Computed values

## gas-phase reaction WF3Cl3 → WF2Cl3 + F
a collision-limit estimate on r2SCAN-D4//PBE0-D3(BJ) results
remark: not checked against measurements
log10 of the upper-bound first-order rate constant (s⁻¹) in the high-pressure limit at 200 °C: -29.9
log10 of the upper-bound first-order rate constant (s⁻¹) in the high-pressure limit at 300 °C: -21.6
log10 of the upper-bound first-order rate constant (s⁻¹) in the high-pressure limit at 400 °C: -15.8

## the gas-phase reaction PdCl2 → PdCl + Cl
a collision-limit estimate on PBE0-D3(BJ) results
remark: not checked against measurements; spin-orbit coupling is treated only roughly
log10 of the upper-bound first-order rate constant (s⁻¹) in the high-pressure limit at 200 °C: -8.5
log10 of the upper-bound first-order rate constant (s⁻¹) in the high-pressure limit at 300 °C: -4.1
log10 of the upper-bound first-order rate constant (s⁻¹) in the high-pressure limit at 400 °C: -1.1

## gas-phase reaction ZrCl4(PH3) → ZrCl4 + PH3
a collision-limit estimate on ωB97M(2)//PBE0-D3(BJ) results
remark: not checked against measurements; at the collision or kT/h limit
log10 of the upper-bound first-order rate constant (s⁻¹) in the high-pressure limit at 300 °C: 13.1

## gas-phase reaction GeMe3(NHEt) → GeMe3 + NHEt
a collision-limit estimate on PBE0-D3(BJ) results
remark: not checked against measurements
log10 of the upper-bound first-order rate constant (s⁻¹) in the high-pressure limit at 200 °C: -16.9
log10 of the upper-bound first-order rate constant (s⁻¹) in the high-pressure limit at 300 °C: -10.6
log10 of the upper-bound first-order rate constant (s⁻¹) in the high-pressure limit at 400 °C: -6.2